Computed values

| Crystal | Symmetry | Case | Method | Remark | Density of states within about 0.2 eV of the Fermi level [states/eV per atom] |
|---|---|---|---|---|---|
| SnGe7C2 | I-4m2 | (100) surface, 3.7 Å film | PBEsol | doubtful | 0.263 |